Computed values

Within r2SCAN+rVV10, the etch step F(g) → F (on the site's neighbour Si), with the surface's Si-Si (the named bond) parted (the first reaction of F• near the Si-Si chain bond of (*Si)(*SiH)SiF2; once the site has reacted with 1 HF) on Si(110), with one H on each top Si atom (1.25 nm² cell) is found to have a zero-point term in the energy of reaction, referenced to the separated reactants of 0.07 eV.